gas-phase ion-pair dissociation e⁻ + MnO(OH) → Mn(OH)⁺ + O⁻ + e⁻ by ωB97M-V//ωB97X-D3(BJ) (remark: not checked against measurements; spin-contaminated) -> 0 K thermochemical threshold energy 10.04 eV
gas-phase dissociative electron attachment e⁻ + HNEt2 → CH3CH2NHCH2CH2 + H⁻, parent molecule: diethylamine by ωB97M-V//ωB97X-D3(BJ) (remark: not checked against measurements) -> 0 K thermochemical threshold energy 3.54 eV
dissociative ionization of gaseous InCl2(AsH3) by electron impact to give InCl2 + AsH3⁺ + 2 e⁻ by CCSD(T)//ωB97X-D3(BJ) (remark: not checked against measurements) -> 0 K thermochemical threshold energy 10.03 eV
the gas-phase dissociative ionization e⁻ + AlH(OH) → Al(OH)⁺ + H + 2 e⁻ by r2SCAN-D4//ωB97X-D3(BJ) (remark: not checked against measurements) -> 0 K thermochemical threshold energy 10.42 eV
gas-phase dissociative electron attachment e⁻ + SbH2(vinyl) → SbH(vinyl)⁻ + H by PBE0-D3(BJ)//ωB97X-D3(BJ) (remark: not checked against measurements) -> 0 K thermochemical threshold energy 1.34 eV
gas-phase DEA channel RuBr2(CO)3 + e⁻ → RuBr2(CO)2⁻ + CO by r2SCAN-D4//ωB97X-D3(BJ) (remark: not checked against measurements) -> 0 K thermochemical threshold energy -1.68 eV
gas-phase electron-impact dissociative ionization e + CHClBrI → CHBrI⁺ + Cl + 2e by r2SCAN-D4//ωB97X-D3(BJ) -> 0 K thermochemical threshold energy 10.94 eV
electron-attachment-induced fragmentation of vapor-phase AsH(OH) into As(OH)⁻ and neutral H by r2SCAN-D4//ωB97X-D3(BJ) (remark: not checked against measurements) -> 0 K thermochemical threshold energy 2.05 eV